K2Bi2O2SSe in P4mm, #99
functional: r2SCAN+D3(BJ)
directionally averaged hole effective mass (harmonic mean): 1.062 mₑ

TaNbCN in P63mc, #186
functional: AM05
average volume per atom: 11.0 A^3/atom